First-principles data

Calculations on Al substituting for Ga, with H added, near the a-HfO₂/a-InGa₃Zn₂O₈ interface (a-InGa₃Zn₂O₈ side of interface 1, d = 1.1 Å) with DFT-r2SCAN (remark: one site in one model; shallow levels aren't counted) yield an equilibrium charge state over the entire bandgap of amorphous InGa₃Zn₂O₈ of 1 e.

Calculations on In₀.₅Al₀.₅As grown pseudomorphically on In₀.₅Ga₀.₅As(001) (interface #2) with DFT-r2SCAN (remark: the alloy is an ordered stand-in; not checked against measurements) yield a conduction band offset (CBM of In0.5Al0.5As less that of In0.5Ga0.5As) of 0.66 eV.

Calculations on an O atom (bonded to 3 Ga at 1.91 to 2.04 Å) in glassy Ga₂O₃ (pristine structure from quench run 4) with LAK on r2SCAN geometries (remark: such values missed their lab check; a learned potential made the glass) yield a ¹⁷O quadrupole coupling constant (C_Q) of 4.16 MHz.

Calculations on the etch step (*Si)2(*SiF)SiF + HF(g) → (*Si)2SiF2 + *SiHF (HF breaking the Si-Si dimer bond; doped with P; P in place of a subsurface Si, two bonds from the site) on silicon (100) surface in the 2×1 reconstruction with one fluorine atom at each end of every dimer (1.18 nm² supercell) with RPBE//r2SCAN+rVV10 (remark: r2SCAN+rVV10 missed its lab check on barriers; a state is metallic, and so sensitive to the k-mesh; for very heavy doping, and the dopant's effect is uncertain by about 0.1 eV) yield a forward barrier from the adsorbed state of 1.49 eV, a barrier height relative to the separated reactants of 1.48 eV and an activation energy of the reverse reaction of 2.28 eV.

With DFT-r2SCAN, we obtain for Ru at an interstitial site (Ruᵢ) in monoclinic HfO₂ (P2₁/c, #14) (charge 0, atom: O with 1 Ru at 2.08 Å and 3 Hf at 2.08 to 2.21 Å, 2.1 Å from the defect) a ground-state partial charge on oxygen from Bader analysis of -1.26 e and a Bader charge difference Δq of O (defective minus pristine crystal) of 0.03 e.

Calculations on a Ge atom (in Cl2Ge; bonded to 2 Cl, and to Ni of the surface) of reacted GeCl4 (split into Cl3Ge (on Ni and Si) and Cl (on Si)) on bare NiSi(010), in the setting Pnma, whose b is the shortest axis (coverage 0.89 per nm²) with PBEsol ΔSCF on r2SCAN+rVV10 geometries (remark: its lab check passed, but had no case like this; the thin slab distorts; the surface is metastable, as it has a lower form; a 3p hole stands in for the 3d one; other products may be lower) yield a Ge 3d5/2 BE (vs. EF, one-point calibration to experiment) of 30.42 eV.

Calculations on a C dangling bond (three Si back bonds) near the interface of SiO₂ with the polar faces of 4H-SiC (0.8 Å into the 4H-SiC from interface 2, the C face, (000-1), of 4H-SiC against SiO2, total charge 0, reaction: C• + H2 → C-H + H) with RPBE (remark: one path at one site in one model; the same calculation in HSE06 missed its lab check) yield an activation energy of the forward reaction of 0.01 eV.

Calculations on the P adatom defect in free-standing monolayer MoTe₂ (2H phase) with rev-vdW-DF2 (remark: not checked against measurements) yield a formation energy when neutral (from black P) of 2.83 eV.

Calculations on a surface Al atom (bonded to 6 Ni and 3 Al, and to N of the adsorbate; 0.2 Å above the adsorbate-free surface's top heavy atom) beside intact adsorbed SiH3(NEt2) on bare, unpassivated (110) NiAl (1.08 nm⁻² coverage) with r2SCAN+rVV10 yield a smallest bond length d(Al–Ni) of 2.41 Å, a maximum bond distance r_max(Al–Ni) of 2.65 Å, a minimum Al–Al bond length of 2.90 Å, an Al-Al bond length (max) of 2.96 Å and an Al–N bond length to the adsorbate of 2.16 Å.

With DFT-HSE06, we obtain for Na substituting for In (NaIn) in zinc-blende InP (F-43m, #216) (ground-state configuration in each charge state) a ΔEf (q = -2, EF = E_VBM) at a hydrostatic volume change ΔV/V0 = -1.5% of 44 meV, a ΔEf (q = -2, EF = E_VBM) at a hydrostatic volume change ΔV/V0 = +1.5% of -49 meV, a strain-induced change in formation energy of the defect in charge state -2 with the Fermi level at the valence band maximum, most favourable orientation, (001) biaxial strain of -2% of -114 meV, a strain-induced change in formation energy of the defect in charge state -2 with the Fermi level at the valence band maximum, most favourable orientation, (001) biaxial strain of +2% of -333 meV, a ΔE_form (-1% strain, uniaxial stress ∥ [110], q = -2, EF at VBM, most stable orientation) of -92 meV and a ΔE_form (+1% strain, uniaxial stress ∥ [110], q = -2, EF at VBM, most stable orientation) of -82 meV.

Calculations on gaseous GeMe2Br2⁺ (doublet, cation of: dibromodimethylgermane) with ωB97X-D3(BJ) yield a zero-point energy EZP of 2.067 eV.

With rev-vdW-DF2, we obtain for an adatom of Cs on free-standing monolayer 2H-WS2 (remark: depends on the cell's size; not checked against measurements) a binding energy of the free neutral atom to the sheet (positive if bound) of 1.59 eV.